Calculated properties

1. combined attack of H₃PO₄ and H₃O⁺ on a Si(OH)₂F-OSi(OH)₃ cluster representing SiO₂ with Si–O bond rupture in aqueous medium, explicit solvation by 3 extra waters, 1 molar etchant in preassociated form, associative channel: ωB97M-V/SMD//B3LYP-D4 (remark: this method missed its lab check) ΔG‡(25 °C, largest rise from reactants or any earlier minimum) 63.5 kJ mol⁻¹, log10 of the reaction rate per bond in 1/s from the Eyring equation at 25 °C with the preassociated etchant complex at 1 M 1.7